* ZrCo<sub>4</sub>Ge<sub>6</sub> (space group I-42m, #121): r2SCAN meta-GGA density of states at the Fermi energy 0.44 per eV per atom
* La<sub>2</sub>MnCuAs<sub>2</sub>O<sub>2</sub> (space group P-4m2, #115): r2SCAN meta-GGA density of states at the Fermi energy 0.23 per eV per atom